scalar-relativistic CCSD(T) predicts that an isolated pair of neutral Sc and Kr atoms (lowest electronic state found, spin-unrestricted) (remark: unlike r2SCAN's) has an excess of α over β electrons at an interatomic distance of 1.1 Å of 3 and an excess of α over β electrons at an interatomic distance of 1.2 Å of 1.
scalar-relativistic Hartree-Fock gives an isolated pair of neutral Be and Na atoms (lowest electronic state found, spin-unrestricted) (remark: unlike r2SCAN's) an excess of α over β electrons at an interatomic distance of 0.07 Å of 3, an excess of α over β electrons at an interatomic distance of 0.1 Å of 3, an excess of α over β electrons at an interatomic distance of 1.2 Å of 3 and an excess of α over β electrons at an interatomic distance of 1.3 Å of 3.
scalar-relativistic r2SCAN predicts that an isolated pair of neutral Zr and Sn atoms (lowest electronic state found, spin-unrestricted) has an excess of α over β electrons at an interatomic distance of 0.8 Å of 2, an excess of α over β electrons at an interatomic distance of 0.9 Å of 2, an excess of α over β electrons at an interatomic distance of 1 Å of 2, an excess of α over β electrons at an interatomic distance of 1.1 Å of 2, an excess of α over β electrons at an interatomic distance of 1.2 Å of 2 and an excess of α over β electrons at an interatomic distance of 1.3 Å of 2.
scalar-relativistic r2SCAN gives an isolated K⁰–K⁰ atom pair (lowest electronic state found, unrestricted calculation) an excess of α over β electrons at an interatomic distance of 0.25 Å of 2, an excess of α over β electrons at an interatomic distance of 0.3 Å of 2, an excess of α over β electrons at an interatomic distance of 0.35 Å of 0.00, an excess of α over β electrons at an interatomic distance of 0.4 Å of 0.00, an excess of α over β electrons at an interatomic distance of 0.45 Å of 0.00 and an excess of α over β electrons at an interatomic distance of 0.7 Å of 0.00.
scalar-relativistic CCSD(T) gives an isolated pair of neutral Ca and Mo atoms (lowest electronic state found, spin-unrestricted) (remark: less sure, as one determinant describes the pair poorly; unlike r2SCAN's) an excess of α over β electrons at an interatomic distance of 1.8 Å of 2.
scalar-relativistic r2SCAN gives an isolated neutral Y–Cd atom pair (lowest electronic state found, unrestricted calculation) an excess of α over β electrons at an interatomic distance of 0.7 Å of 3, an excess of α over β electrons at an interatomic distance of 0.8 Å of 3, an excess of α over β electrons at an interatomic distance of 0.9 Å of 3, an excess of α over β electrons at an interatomic distance of 1 Å of 3, an excess of α over β electrons at an interatomic distance of 1.1 Å of 3 and an excess of α over β electrons at an interatomic distance of 1.2 Å of 3.
scalar-relativistic r2SCAN gives an isolated neutral Ni–Br atom pair (lowest electronic state found, unrestricted calculation) an excess of α over β electrons at an interatomic distance of 1.2 Å of 1, an excess of α over β electrons at an interatomic distance of 1.3 Å of 1, an excess of α over β electrons at an interatomic distance of 1.4 Å of 1, an excess of α over β electrons at an interatomic distance of 1.5 Å of 1, an excess of α over β electrons at an interatomic distance of 1.6 Å of 1 and an excess of α over β electrons at an interatomic distance of 1.8 Å of 1.